DFT results

crystal; space group; system; functional; remark; result
barium strontium tantalum oxide (Ba3SrTa2O9); #164; -; r2SCAN; -; calculated band gap 3.92 eV
Mg2Cd4SeTe5; #25; -; PET-MAD-S 1.6 (machine-learned potential); without LO-TO splitting; highest zone-center phonon 288 cm⁻¹
molybdenum platinum silicide (MoPtSi); #216; -; PBEsol; without LO-TO splitting; highest zone-center phonon 260 cm⁻¹
PbCdS2; Pmn21; -; PBEsol; -; formation energy -0.50 eV per atom
Ru-Co-Ni-Al compound RuCoNiAl6; #164; (0001) biaxial strain, ε = -1%; PBEsol; -; volume 15.2 Å³ per atom
ScGaN2; P4/mmm; -; PBEsol; -; bulk modulus 208 GPa
titanium vanadium oxide (TiVO4); #7; -; WC; -; "spin polarisation near the Fermi level 89.37 %; largest spin moment on one atom 0.899 μB"
Mg2Cl3Br; P-6m2; -; PBEsol+D3(BJ); -; electron effective mass 0.35 electron masses